Computed values

DFT-HSE06 gives Sr<sub>3</sub>RuC<sub>4</sub>(010) surface (space group C2/m) (5.6 Å thick film) (remark: doubtful: it includes the strain energy of another functional's geometry) a surface energy of 1.08 J/m².
r2SCAN+rVV10 predicts that K<sub>2</sub>NiF<sub>6</sub>(110) surface (space group Fm-3m) (8.6 Å thick film) has a surface energy of 0.34 J/m².
r2SCAN+SOC predicts that TaMoSi(10-10) surface (space group P-62m) (17.9 Å thick film) (remark: doubtful: it includes the strain energy of another functional's geometry) has a surface energy of 2.90 J/m².
DFT-HSE06 predicts that the (11-20) surface of MgCd2Sn2Se5 (space group R3m) (6.1 Å film) (remark: doubtful: it includes the strain energy of another functional's geometry) has a surface energy of 0.47 J/m².
r2SCAN+SOC predicts that Zr<sub>6</sub>SiSb<sub>2</sub>(10-10) surface (space group P-62m) (13.0 Å thick film) (remark: doubtful: it includes the strain energy of another functional's geometry) has a surface energy of 1.54 J/m².
PET-OMat-S (machine-learned potential) gives the (100) surface of LaCoNiP2 (space group I-4m2) (3.8 Å film) a surface energy of 1.08 J/m².
WC predicts that paramontroseite VO<sub>2</sub>(100) surface (4.6 Å thick film) (remark: doubtful: it includes the strain energy of another functional's geometry) has a surface energy of 0.64 J/m².
HSEsol predicts that the (001) surface of Rh8Sn (space group I4/mmm) (7.7 Å film) (remark: doubtful: it includes the strain energy of another functional's geometry) has a surface energy of 2.53 J/m².
DFT-PBEsol gives In<sub>2</sub>GaNSb<sub>2</sub>(11-20) surface (space group P3m1) (6.2 Å thick film) a surface energy of 0.35 J/m².
PET-MAD-S 1.6 (machine-learned potential) gives TaNb<sub>2</sub>Al(110) surface (space group P4/mmm) (9.5 Å thick film) a surface energy of 2.24 J/m².
DFT-r2SCAN predicts that Hf<sub>5</sub>Mn<sub>4</sub>Fe(101) surface (space group P4/mmm) (12.2 Å thick film) has a surface energy of 1.82 J/m².
DFT-r2SCAN gives ordered AlP<sub>0.2</sub>Sb<sub>0.8</sub>(100) surface (space group I-4) (4.7 Å thick film) (remark: doubtful: it includes the strain energy of another functional's geometry) a surface energy of 0.96 J/m².